{"formula": "a-SiO₂ slab with 4.1 surface OH per nm²", "case": "reaction [C5H13O2Si]* + Ru(dmbd)(CO)3 → [C5H13O2Si]Ru(dmbd)(CO)2* + CO (Ru(dmbd)(CO)3 = tricarbonyl(2,3-dimethylbutadiene)ruthenium) at a full inhibitor layer of trimethoxy(propyl)silane (bound by Si(nPr)(OMe)3 + H* → SiC5H13O2* + CH4O; 2.8 per nm²), 1.45 nm² cell", "xc": "ωB97M-V//r2SCAN+rVV10", "remark": "not checked against measurements; one patch of a glass that a learned potential made; the slab has a lower form", "ETS relative to the separated reactants [eV]": 1.15, "surface reaction barrier starting from the adsorbed state [eV]": 1.81, "reaction energy to the adsorbed products, relative to the separated reactants [eV]": 0.99, "ΔEr for non-interacting reactants going to non-interacting products [eV]": 1.09}